Computed values

With harmonic transition-state theory on RPBE//rev-vdW-DF2, we obtain for dissociation of adsorbed CH<sub>3</sub>CH<sub>2</sub>CH<sub>3</sub> into adsorbed CH<sub>3</sub>CH<sub>2</sub>CH<sub>2</sub> and an adsorbed H atom on Si-terminated PtSi(011) (axes b < a < c) (remark: the reactant is unbound in this method, so this means little) a log10 of the forward rate constant in s⁻¹ at 200 °C of -2.5, a log10 of the forward rate constant in s⁻¹ at 300 °C of -0.1 and a log10 of the forward rate constant in s⁻¹ at 400 °C of 1.6.
With r2SCAN on r2SCAN+rVV10 geometries, we obtain for a Cl atom (in Cl3HfMgO; bonded to Hf) of the adsorbed product of the step Mg-O-H* + HfCl4 → Mg-O-HfCl3* + HCl (earlier: MgCp2 binds at O-H and loses Cp as CpH, then H2O replaces the grafted group's Cp with OH, releasing CpH) on silanol-terminated SiO<sub>2</sub> (α-cristobalite, (101) face) with 4.9 single ≡Si–OH sites per nm² (areal coverage of 0.61 per square nanometer) (remark: the product may have lower forms) a Bader atomic charge q(Cl) in the electronic ground state of -0.63 e, a Bader charge of Cl with the core hole (hole charge included) of 0.11 e and a number of electrons gained by the adsorbate on core-hole formation from Bader analysis, which overestimates the charge transfer of 0.05.